Relaxed structures from a DFT study of interstitial H at the P core of the 30° Shockley partial in GaP (F-43m)

They can include metastable forms and reference structures, such as a clean host or a free molecule. Learned potentials proposed many of the starting structures, and made any amorphous part.

The defect in the dipole's cell (Ga288HP288, net moment 1 μB), relaxed in r2SCAN:
577
Lattice="20.6184 -18.908 0.9328 19.5518 18.908 -0.8187 0 0 15.4207" pbc="T T T"
P 12.016 9.043 -0.348
Ga 27.621 9.826 -0.275
P 16.542 5.896 -0.171
Ga 25.441 6.67 -0.196
P 18.743 9.036 -0.156
P 25.411 9.028 -0.201
Ga 14.261 9.823 -0.224
Ga 20.97 9.817 -0.151
P 14.287 12.189 -0.2
P 14.451 2.736 -0.087
P 21.076 2.742 -0.059
Ga 16.655 3.54 -0.07
Ga 23.291 3.53 -0.089
P 23.224 5.888 -0.144
Ga 18.771 6.678 -0.141
P 20.971 12.176 -0.119
Ga 16.529 12.969 -0.128
Ga 23.192 12.96 -0.145
P 23.216 15.32 -0.075
P 16.593 15.33 -0.046
Ga 18.834 16.132 -0.022
P 18.97 -0.401 0.075
Ga 14.659 0.383 0.087
Ga 21.184 0.384 0.051
P 16.887 -3.547 0.216
Ga 25.828 -2.744 0.229
P 12.532 -0.521 0.246
Ga 12.52 -2.869 0.327
P 30.426 -3.449 0.386
Ga 10.317 -6.071 0.46
Ga 30.408 -5.835 0.476
P 10.352 -3.759 0.474
P 8.069 -6.742 0.573
Ga 5.869 -2.789 0.686
Ga 32.694 -2.702 0.823
P 5.92 -0.409 0.81
Ga 3.768 0.424 0.915
P 39.644 -0.408 1.052
Ga 37.44 0.394 1.113
P 4.066 2.774 1.133
P 32.868 -0.357 1.225
Ga 6.34 3.541 1.183
P 6.386 5.905 1.297
Ga 33.161 3.602 1.437
P 33.199 5.951 1.475
Ga 8.641 6.662 1.477
P 9.22 -0.616 1.639
P 30.951 2.885 1.607
Ga 28.759 6.727 1.61
P 28.743 9.072 1.632
Ga 10.894 9.859 1.553
P 11.003 2.684 1.686
P 13.165 5.889 1.659
P 26.56 5.901 1.723
Ga 15.405 6.676 1.74
P 15.387 9.038 1.717
Ga 24.302 9.81 1.736
P 24.408 2.748 1.842
Ga 13.23 3.528 1.763
Ga 26.617 3.538 1.777
P 19.89 5.889 1.796
Ga 22.112 6.672 1.785
P 22.081 9.03 1.773
Ga 17.623 9.82 1.769
P 17.638 12.182 1.802
P 24.295 12.168 1.765
Ga 19.869 12.969 1.819
P 28.888 -0.391 1.882
Ga 24.537 0.389 1.939
P 17.759 2.743 1.875
Ga 19.973 3.532 1.867
P 19.92 15.33 1.898
Ga 22.146 16.13 1.879
P 22.325 -0.403 1.979
Ga 11.311 0.354 2.039
Ga 17.881 0.387 2.013
P 18.008 -16.144 2.115
Ga 20.229 -15.345 2.079
P 20.235 -3.544 2.114
Ga 22.458 -2.759 2.111
P 15.674 -0.408 2.067
P 20.293 -12.983 2.156
Ga 15.861 -12.184 2.219
Ga 22.523 -12.196 2.162
P 15.866 -9.828 2.247
P 22.547 -9.834 2.195
Ga 18.086 -9.045 2.201
Ga 24.782 -9.05 2.234
P 18.067 -6.687 2.192
P 24.777 -6.687 2.214
Ga 20.29 -5.902 2.172
P 26.973 -3.534 2.196
Ga 15.789 -2.768 2.154
Ga 29.206 -2.709 2.237
Ga 30.941 0.627 2.239
Ga 13.621 -5.946 2.285
Ga 27.013 -5.894 2.282
P 13.593 -3.595 2.266
Ga 9.194 -2.903 2.324
P 29.279 -9.864 2.378
Ga 11.419 -9.082 2.375
P 11.407 -6.733 2.409
P 31.533 -6.668 2.438
Ga 6.957 -5.964 2.513
Ga 33.786 -5.912 2.649
P 6.975 -3.612 2.563
Ga 7.215 0.391 2.627
P 33.839 -3.55 2.732
Ga 36.104 -2.779 2.822
P 2.737 -0.407 2.848
Ga 0.537 0.403 2.908
P 36.337 -0.42 3.021
Ga 34.144 0.361 3.121
P 7.501 2.713 3.11
P 34.244 2.752 3.321
P 9.772 5.836 3.443
Ga 32.096 6.718 3.425
Ga 9.781 3.443 3.507
Ga 29.887 3.695 3.547
P 29.858 6.018 3.539
P 12.014 9.042 3.508
Ga 12.011 6.663 3.558
Ga 14.257 9.826 3.631
Ga 27.633 9.832 3.578
P 14.361 2.738 3.731
P 27.728 2.757 3.697
P 16.531 5.888 3.686
P 23.232 5.891 3.711
Ga 18.764 6.671 3.715
Ga 25.449 6.681 3.657
P 18.742 9.032 3.699
P 25.418 9.039 3.654
Ga 20.971 9.818 3.705
P 14.278 12.194 3.658
P 20.98 12.18 3.735
Ga 16.521 12.97 3.731
Ga 23.205 12.968 3.708
Ga 27.803 0.374 3.826
P 21.089 2.744 3.801
Ga 16.599 3.528 3.767
Ga 23.3 3.532 3.769
P 16.575 15.33 3.819
P 23.257 15.333 3.776
Ga 18.813 16.129 3.837
P 19.015 -0.405 3.931
P 25.606 -0.402 3.905
Ga 21.219 0.387 3.902
P 21.332 -16.138 3.997
Ga 23.571 -15.34 4
Ga 19.121 -2.762 4.038
Ga 14.482 0.387 3.956
Ga 16.896 -15.35 4.056
P 16.958 -12.985 4.129
P 23.638 -12.979 4.089
Ga 19.178 -12.194 4.091
Ga 25.881 -12.197 4.147
P 19.196 -9.832 4.124
Ga 21.423 -9.046 4.118
P 21.409 -6.686 4.107
Ga 16.957 -5.911 4.126
Ga 23.64 -5.904 4.127
P 16.909 -3.553 4.076
P 23.588 -3.546 4.06
Ga 25.817 -2.751 4.09
P 12.239 -0.426 4.08
P 25.913 -9.83 4.173
Ga 14.761 -9.061 4.192
P 14.745 -6.709 4.195
P 28.17 -6.663 4.234
P 30.441 -3.444 4.236
Ga 12.445 -2.781 4.163
P 12.547 -9.848 4.271
Ga 28.157 -9.041 4.277
Ga 10.263 -5.908 4.324
Ga 30.413 -5.832 4.328
P 10.225 -3.516 4.342
P 8.062 -6.721 4.428
Ga 5.936 -2.79 4.535
P 6.185 -0.422 4.626
Ga 32.732 -2.734 4.666
Ga 3.937 0.398 4.739
Ga 31.011 0.624 4.721
P 39.577 -0.41 4.92
Ga 37.377 0.397 4.994
P 4.08 2.762 4.981
Ga 6.337 3.536 5.028
P 33.061 -0.414 5.07
P 6.388 5.904 5.141
Ga 33.185 3.607 5.274
P 33.208 5.954 5.332
Ga 8.636 6.673 5.324
P 30.989 2.869 5.424
Ga 10.891 9.865 5.406
P 10.942 2.671 5.515
P 13.149 5.875 5.517
Ga 28.755 6.736 5.49
P 28.742 9.08 5.496
Ga 13.193 3.506 5.618
Ga 26.612 3.544 5.615
P 19.888 5.888 5.649
P 26.557 5.905 5.579
Ga 15.393 6.667 5.595
Ga 22.112 6.669 5.637
P 15.382 9.032 5.569
P 22.079 9.027 5.628
Ga 17.62 9.815 5.623
Ga 24.3 9.807 5.592
P 24.29 12.163 5.625
P 29.067 -0.34 5.727
P 17.734 2.746 5.71
P 24.406 2.747 5.702
Ga 19.957 3.53 5.713
P 17.639 12.176 5.653
Ga 19.869 12.967 5.67
P 19.922 15.328 5.742
Ga 22.148 16.133 5.718
Ga 17.879 0.39 5.828
Ga 24.508 0.388 5.821
Ga 20.207 -15.341 5.926
P 15.674 -0.406 5.856
P 22.307 -0.406 5.853
P 17.987 -16.143 5.969
P 20.286 -12.98 6.009
Ga 22.514 -12.185 6.012
P 22.545 -9.824 6.046
Ga 20.291 -5.905 6.033
P 20.235 -3.547 5.978
P 26.994 -3.51 6.045
Ga 15.783 -2.765 5.989
Ga 22.457 -2.762 5.973
Ga 15.869 -12.184 6.075
P 15.871 -9.83 6.11
Ga 18.089 -9.046 6.061
Ga 24.781 -9.038 6.086
P 18.068 -6.688 6.055
P 24.783 -6.675 6.066
Ga 13.618 -5.927 6.117
Ga 27.02 -5.873 6.13
P 13.578 -3.568 6.07
Ga 29.235 -2.675 6.084
Ga 11.177 0.367 6.079
P 29.276 -9.855 6.23
Ga 11.42 -9.08 6.198
P 11.409 -6.732 6.2
P 31.53 -6.663 6.295
Ga 6.952 -5.973 6.379
Ga 9.158 -2.885 6.388
Ga 33.782 -5.908 6.514
P 6.951 -3.625 6.455
P 33.827 -3.545 6.611
P 2.755 -0.404 6.635
Ga 36.089 -2.767 6.69
Ga 0.552 0.402 6.712
Ga 7.077 0.414 6.675
P 36.27 -0.403 6.92
Ga 34.059 0.419 7.045
P 7.439 2.747 6.982
P 9.151 -0.59 7.074
P 34.235 2.784 7.189
Ga 9.737 3.477 7.328
P 9.755 5.862 7.293
Ga 32.09 6.725 7.278
Ga 29.896 3.592 7.382
P 29.874 5.95 7.385
Ga 12.001 6.673 7.408
P 12.013 9.049 7.361
Ga 27.622 9.829 7.435
P 27.713 2.773 7.544
P 16.534 5.895 7.538
Ga 25.442 6.672 7.514
P 25.412 9.03 7.51
Ga 14.26 9.824 7.485
P 14.286 12.19 7.51
Ga 27.883 0.421 7.62
P 14.37 2.743 7.58
Ga 16.598 3.539 7.615
Ga 23.291 3.53 7.623
P 23.224 5.888 7.567
Ga 18.767 6.674 7.569
P 18.74 9.032 7.554
Ga 20.967 9.814 7.559
P 20.968 12.174 7.592
Ga 16.529 12.97 7.582
Ga 23.188 12.957 7.564
P 23.208 15.317 7.634
P 25.669 -0.392 7.733
P 21.075 2.741 7.651
P 16.593 15.331 7.665
Ga 18.834 16.132 7.689
P 21.312 -16.139 7.834
Ga 23.537 -15.335 7.826
P 18.968 -0.402 7.787
Ga 14.624 0.398 7.787
Ga 21.183 0.383 7.763
Ga 16.901 -15.347 7.922
P 23.631 -12.976 7.931
P 16.887 -3.545 7.928
P 23.599 -3.542 7.915
Ga 19.104 -2.759 7.891
Ga 25.83 -2.744 7.939
P 12.466 -0.434 7.894
P 16.961 -12.985 7.988
Ga 19.182 -12.196 7.95
Ga 25.872 -12.192 7.988
P 19.202 -9.834 7.982
P 25.908 -9.824 8.021
Ga 14.749 -9.052 8.044
Ga 21.428 -9.047 7.977
P 14.725 -6.693 8.044
P 21.417 -6.687 7.964
Ga 16.944 -5.905 7.98
Ga 23.648 -5.901 7.983
Ga 12.493 -2.803 8.012
P 12.528 -9.827 8.126
Ga 28.146 -9.02 8.119
P 28.163 -6.649 8.084
P 30.427 -3.445 8.096
Ga 10.316 -6.057 8.169
Ga 30.408 -5.83 8.185
P 10.346 -3.74 8.18
P 8.07 -6.737 8.283
Ga 5.858 -2.792 8.393
Ga 32.696 -2.7 8.534
P 5.891 -0.416 8.514
Ga 3.742 0.423 8.62
P 39.644 -0.408 8.764
Ga 37.44 0.394 8.824
P 3.99 2.776 8.819
Ga 6.229 3.563 8.848
P 32.87 -0.355 8.936
P 6.362 5.924 8.992
Ga 33.165 3.601 9.149
P 33.201 5.951 9.186
Ga 8.607 6.725 9.152
P 9.2 -0.596 9.339
P 10.966 2.712 9.296
P 30.954 2.886 9.318
Ga 28.76 6.728 9.32
P 28.744 9.075 9.342
Ga 10.891 9.867 9.261
P 13.161 5.898 9.361
P 26.561 5.901 9.433
P 15.386 9.04 9.427
Ga 24.301 9.811 9.446
Ga 13.195 3.542 9.459
Ga 26.618 3.539 9.487
P 19.886 5.888 9.505
Ga 15.403 6.679 9.45
Ga 22.11 6.671 9.495
P 22.08 9.029 9.483
Ga 17.623 9.821 9.479
P 17.637 12.182 9.512
P 24.295 12.169 9.474
Ga 19.868 12.969 9.53
P 28.889 -0.391 9.593
Ga 24.538 0.388 9.65
P 17.731 2.745 9.561
P 24.409 2.747 9.553
Ga 19.954 3.53 9.566
P 19.919 15.33 9.61
Ga 22.146 16.13 9.591
P 22.326 -0.404 9.69
Ga 11.28 0.395 9.741
Ga 17.863 0.39 9.715
P 18.006 -16.145 9.826
Ga 20.226 -15.345 9.789
P 20.236 -3.545 9.825
Ga 22.459 -2.76 9.823
P 15.651 -0.401 9.765
P 20.292 -12.984 9.867
Ga 15.863 -12.185 9.93
Ga 22.521 -12.196 9.871
P 22.548 -9.834 9.905
Ga 18.088 -9.046 9.912
Ga 24.782 -9.047 9.944
P 18.069 -6.688 9.902
P 24.777 -6.686 9.926
Ga 20.292 -5.903 9.884
P 26.974 -3.532 9.908
Ga 15.779 -2.76 9.857
Ga 29.207 -2.708 9.948
P 15.869 -9.829 9.957
Ga 13.613 -5.924 9.983
Ga 27.013 -5.892 9.994
P 13.574 -3.564 9.951
Ga 9.187 -2.887 10.03
Ga 30.943 0.628 9.95
P 29.263 -9.817 10.069
Ga 11.419 -9.077 10.084
P 11.405 -6.726 10.115
P 31.534 -6.661 10.148
Ga 6.957 -5.96 10.223
P 6.972 -3.607 10.27
Ga 7.188 0.394 10.313
Ga 33.787 -5.909 10.36
P 33.84 -3.548 10.443
Ga 36.105 -2.778 10.534
P 2.735 -0.408 10.564
Ga 0.535 0.402 10.622
P 36.339 -0.419 10.734
P 7.358 2.733 10.736
Ga 34.146 0.361 10.833
Ga 9.542 3.584 10.918
P 34.247 2.752 11.034
P 9.736 5.92 11.094
Ga 32.097 6.719 11.134
P 29.858 6.018 11.249
P 12.012 9.044 11.218
Ga 29.887 3.695 11.257
Ga 12.006 6.663 11.254
Ga 14.257 9.828 11.342
Ga 27.633 9.833 11.287
P 14.358 2.741 11.425
P 27.729 2.757 11.408
P 16.531 5.888 11.394
P 23.231 5.891 11.42
Ga 18.764 6.672 11.425
Ga 25.448 6.681 11.366
P 18.742 9.033 11.409
P 25.417 9.039 11.363
Ga 20.971 9.819 11.414
P 14.278 12.196 11.368
P 20.982 12.181 11.446
Ga 16.521 12.971 11.442
Ga 23.207 12.971 11.419
Ga 27.804 0.374 11.537
P 21.08 2.744 11.502
Ga 16.597 3.527 11.467
Ga 23.293 3.531 11.474
P 16.576 15.331 11.53
P 23.262 15.337 11.488
Ga 18.815 16.13 11.55
P 19.006 -0.403 11.632
P 25.607 -0.403 11.616
Ga 21.213 0.387 11.608
P 21.322 -16.139 11.712
Ga 23.556 -15.339 11.716
Ga 19.116 -2.76 11.744
Ga 14.472 0.388 11.665
Ga 16.901 -15.35 11.771
P 16.961 -12.986 11.841
P 23.634 -12.979 11.802
Ga 19.181 -12.196 11.804
P 19.198 -9.834 11.836
Ga 21.426 -9.049 11.831
P 21.411 -6.688 11.819
Ga 16.955 -5.909 11.832
Ga 23.642 -5.906 11.84
P 16.903 -3.551 11.779
P 23.588 -3.548 11.772
Ga 25.818 -2.753 11.803
P 12.226 -0.419 11.784
Ga 25.874 -12.193 11.855
P 25.911 -9.827 11.885
Ga 14.76 -9.055 11.896
P 14.74 -6.701 11.892
P 28.17 -6.66 11.948
P 30.442 -3.444 11.947
Ga 12.44 -2.775 11.865
P 12.547 -9.846 11.979
Ga 28.154 -9.036 11.992
Ga 10.261 -5.904 12.031
Ga 30.413 -5.831 12.04
P 10.221 -3.513 12.047
P 8.061 -6.72 12.137
Ga 5.942 -2.786 12.246
P 6.198 -0.416 12.336
Ga 32.732 -2.733 12.377
Ga 31.011 0.624 12.432
H 10.381 2.827 12.351
Ga 3.945 0.397 12.453
P 39.58 -0.409 12.637
Ga 37.379 0.397 12.708
P 4.079 2.761 12.694
Ga 6.333 3.541 12.737
P 33.062 -0.413 12.781
P 6.385 5.904 12.851
Ga 33.185 3.607 12.985
P 33.207 5.955 13.042
Ga 8.632 6.664 13.031
P 30.989 2.869 13.135
Ga 10.892 9.861 13.119
P 13.155 5.877 13.225
Ga 28.754 6.735 13.2
P 28.741 9.079 13.205
Ga 26.608 3.543 13.323
P 26.555 5.905 13.288
Ga 15.399 6.673 13.304
Ga 22.112 6.669 13.347
P 15.386 9.036 13.28
P 22.079 9.028 13.338
Ga 17.624 9.818 13.333
Ga 24.3 9.806 13.302
P 24.29 12.162 13.335
P 29.067 -0.341 13.438
P 17.738 2.747 13.416
P 24.401 2.747 13.408
Ga 13.34 3.522 13.384
Ga 19.959 3.53 13.419
P 19.889 5.888 13.358
P 17.641 12.179 13.363
Ga 19.872 12.969 13.38
Ga 22.154 16.136 13.43
Ga 17.881 0.391 13.535
Ga 24.505 0.388 13.53
P 19.927 15.331 13.454
P 15.676 -0.41 13.558
P 22.303 -0.406 13.56
P 11.223 2.536 13.62
P 17.994 -16.143 13.686
Ga 20.217 -15.343 13.65
P 20.289 -12.981 13.724
Ga 22.519 -12.189 13.73
Ga 20.289 -5.904 13.742
P 20.231 -3.546 13.685
Ga 15.782 -2.769 13.696
Ga 22.454 -2.761 13.682
Ga 15.868 -12.182 13.784
P 15.869 -9.827 13.816
P 22.548 -9.828 13.761
Ga 18.088 -9.045 13.77
Ga 24.785 -9.043 13.804
P 18.066 -6.687 13.763
P 24.784 -6.679 13.781
Ga 13.619 -5.934 13.821
Ga 27.023 -5.881 13.849
P 13.579 -3.576 13.771
P 26.995 -3.515 13.76
Ga 29.235 -2.677 13.796
P 29.277 -9.862 13.944
Ga 11.419 -9.082 13.906
P 11.408 -6.734 13.907
Ga 11.266 0.236 13.881
P 31.53 -6.666 14.006
Ga 6.952 -5.974 14.09
Ga 9.164 -2.9 14.103
Ga 33.781 -5.909 14.225
P 6.953 -3.627 14.166
P 33.827 -3.546 14.322
Ga 36.088 -2.767 14.401
P 2.768 -0.401 14.352
Ga 0.562 0.403 14.428
Ga 7.11 0.412 14.385
P 36.269 -0.404 14.631
P 7.488 2.743 14.677
P 9.175 -0.614 14.799
Ga 34.058 0.419 14.756
P 34.234 2.784 14.9
P 9.771 5.841 15.002
Ga 32.088 6.725 14.988
Ga 29.893 3.591 15.091
P 29.873 5.95 15.095
Ga 12.014 6.664 15.125
Ga 9.767 3.463 15.157
Ga 27.88 0.42 15.33
P 27.71 2.773 15.252
P 25.666 -0.391 15.442
P 21.337 -16.139 15.557
Ga 16.9 -15.346 15.634
Ga 23.574 -15.343 15.561
P 23.641 -12.982 15.65
P 23.597 -3.541 15.624
Ga 19.104 -2.758 15.6
P 16.96 -12.983 15.698
Ga 19.181 -12.194 15.662
Ga 25.884 -12.206 15.711
P 19.201 -9.833 15.692
P 25.914 -9.837 15.739
Ga 21.427 -9.046 15.687
P 21.415 -6.686 15.673
Ga 16.943 -5.906 15.689
Ga 23.646 -5.901 15.693
P 12.526 -9.827 15.835
Ga 14.748 -9.053 15.753
Ga 28.157 -9.046 15.846
P 14.725 -6.696 15.752
P 28.167 -6.668 15.803
